According to DFT (PBEsol), CuSbF6 in R-3, #148 has a density of states N(E) averaged over approximately E_F ± 0.4 eV of 0.342 states/eV per atom, a spin polarisation near the Fermi level of -19.06 % and a maximum local spin moment of 0.108 μB. At the DFT (PBEsol) level, IrAl3Mo12 in Fm-3, #202 (lattice parameters set to Mo12Co3Ir values) shows a density of states N(E) averaged over approximately E_F ± 0.4 eV of 0.673 states/eV per atom.